According to r2SCAN, of the electrons alone, at long wavelengths, Na2(ClO4)Cl (space group P4/nmm) has an optical refractive index of 1.489 and a n_max − n_min of 0.009.

According to r2SCAN, of the electrons alone, at long wavelengths, sodium thorium titanium oxide (Na2ThTi3O9) (space group Pnma) has an optical refractive index of 2.345 and a n_max − n_min of 0.067.